With DFT-HSE06, we obtain for MnRe3Al2 [Amm2, orthorhombic] (remark: doubtful: it includes the strain energy of another functional's geometry) an energy of mixing from Mn2Al and Re2Al in the I4/mmm structure of 33.56 meV/atom.